{"formula": "V5Ru2", "sg": "C2/m", "xc": "optB88-vdW", "density of electronic states g(E) within roughly 0.2 eV on either side of the Fermi level [states/eV per atom]": 0.673}